When delta-zinc dicyanoaurate is calculated with r²SCAN shifted to the HSE06 gap, the photon energy hν at the 1 per micron onset of direct absorption is 3.72 eV, the theoretical excess of the optical onset over the energy gap is 0.00 eV, the photon energy hν at the 10 per micron onset of direct absorption is 3.82 eV, the absorption coefficient at 589 nm from direct transitions is 0.00 per μm and the ideal PCE at 0.5 μm absorber thickness (direct transitions only) is 0.5 %.